Mg₂Cd₃Te₅(112̄0) surface (space group R3m), 4.6 Å thick layer by GGA-PBEsol -> specific surface energy 0.27 J/m^2
HfVCo4 (space group F-43m), neutral V vacancy, 24-atom cell by GGA-PBEsol -> average outward movement of the atoms coordinating the defect site 0.023 Å, maximum host-atom displacement Δr_max 0.238 Å
TaNb4 (space group I4/m), Mo substituting for Ta, 1 in 5 by r2SCAN+SOC -> density of states within about 0.4 eV of the Fermi energy 1.317 states/eV per atom
Ni6InPdSn3Sb (space group Pmm2) by HSE -> density of states within about 0.4 eV of the Fermi energy 0.402 states/eV per atom, mixing energy relative to Ni₆In₂Sn₃Sb and Ni₆Pd₂Sn₃Sb in the Pmm2 structure -14.93 meV/atom
Cr3Si-type Nb₃Al, Re atom occupying an Al lattice site, on 1 of 8 sublattice sites by HSE -> density of states within about 0.4 eV of the Fermi energy 0.886 states/eV per atom
ZnVO₃(001) surface (space group P1̄), 15.0 Å thick layer by r²SCAN -> CBM depth below vacuum 4.44 eV
CrFe4Rh (space group F-43m) by HLE17 -> density of states within about 0.4 eV of the Fermi energy 0.784 states/eV per atom, degree of spin polarisation around E_F -11.69 %, maximum local spin moment 3.727 μB
NbS (space group P3m1) by optPBE-vdW -> density of states within about 0.4 eV of the Fermi energy 0.579 states/eV per atom
CoPt₃Ni₄ (space group Cm), Ga atom occupying a Pt lattice site (site 3 of 3), on 1 of 12 sublattice sites by GGA-PBEsol -> density of states within about 0.4 eV of the Fermi energy 1.320 states/eV per atom, degree of spin polarisation around E_F -48.51 %, net magnetic moment of the simulation cell (spin only) 20.78 μB, maximum local spin moment 1.871 μB
RhPt₂, (001)-cut slab, ≈12 Å thick, Pt → Ni substitution at the outermost Pt sites by LDA -> density of states within about 0.2 eV of the Fermi energy 1.931 states/eV per atom, degree of spin polarisation around E_F -6.42 %, maximum local spin moment 0.615 μB
SrSnS₂(010) surface (space group P2₁/m), 10.4 Å thick layer by EV93 -> CBM depth below vacuum 2.65 eV
BaGeAs₂(110) surface (space group I4̄2d), 15.8 Å thick layer by N12-SX -> theoretical E_g^dir 1.554 eV
ScAuAl (space group P6̄2c), Ag atom occupying an Au lattice site (next to 6 Al and 3 Sc), on 1 of 12 sublattice sites by GGA-PBEsol (remark: doubtful) -> substitutional energy 1.13 eV
Nb₄Mn₄Ru₄Al₃Ga (space group P4̄3m) by GGA-PBEsol -> ΔE_f -0.38 eV/atom
Na2Pb25Se27 (space group I4mm), middle pair by r²SCAN -> theoretical largest energy gap near the Fermi level 0.805 eV, theoretical HOMO-LUMO energy gap ΔE_HL 0.000 eV
Sr₄Ag(001) surface (space group I4/m), 8.1 Å thick layer by r2SCAN+D3(BJ) -> theoretical E_gap 0.00 eV
ScIn₂CrO₆ (space group R3), Ga atom occupying an In lattice site (site 2 of 2), on 1 of 8 sublattice sites by HSE -> substitutional energy -0.46 eV
Pd₁₀Pb₂BiSb (space group I4/mmm) by LDA -> density of states within about 0.4 eV of the Fermi energy 0.394 states/eV per atom
YSc₅Ga₆O₁₈ (space group P3) by r²SCAN -> mean atomic volume 11.2 Å³ per atom
Zr₃NbSe₈ (space group R3̄m) by LDA -> density of states within about 0.4 eV of the Fermi energy 0.358 states/eV per atom
Zr₃Ni (space group Cmcm) by r²SCAN -> cell parameter a 3.237 Å, lattice constant b 10.72 Å, unit-cell edge length c 9.178 Å, D_calc 6.929 g cm⁻³, average nearest-neighbor distance ⟨d_NN⟩ 2.624 Å, shortest interatomic distance d_min 2.618 Å
Sc₂TeS(112̄0) surface (space group P6₃/mmc), 5.7 Å thick layer by GGA-PBEsol -> work function Φ 3.30 eV
Ga2Al2NP3 (space group P3m1), (11-20) surface, 3.7 Å film by PBEsol+D3 -> theoretical E_gap 2.31 eV
Ti₃WAl₂C₂(112̄0) surface (space group P3m1), 7.5 Å thick layer by r²SCAN -> density of states within about 0.2 eV of the Fermi energy 0.545 states/eV per atom